{"compound": "Cr3Cs2SbTe2", "space_group": "Amm2", "method": "the learned potential PET-OMATPES, at its own relaxed structure and not DFT's", "volume after relaxation with a machine learning potential [Å³ per atom]": 33.85, "MLIP formation energy (MLIP-relaxed structures) [eV atom⁻¹]": -0.515, "energy relative to competing phases from a machine-learning potential at its own optimized geometries [meV atom⁻¹]": 179}